Calculated properties

cubic Cu [Fm-3m, No. 225], exchange of a solute Ta atom with a neighboring Cu vacancy, jump distance 2.53 Å, fractional displacement (0, 0.5, 0.5)
functional: LAK + a wind-force scattering model
remark: the same calculation in r2SCAN missed its lab check; may depend on the cell's size
wind effective valence times resistivity, K, with the current parallel to the atomic jump (negative sign for a wind force along the electron flow): -570 μΩ cm

clean (0001) facet of Ru, MoO2Cl2 adsorbed on a full inhibitor layer of butanal (bound by butanal → C4H7O* + ½ H2; 3.8 per nm²), less one molecule per cell,, lateral cell area 1.57 nm², under 10 Pa of gas
functional: transition-state theory on optB88-vdW//r2SCAN+rVV10
remark: not checked against measurements; with estimated vibrations
base-10 logarithm of the equilibrium fractional coverage of the intact adsorbate at 400 °C, without reactions: 0.0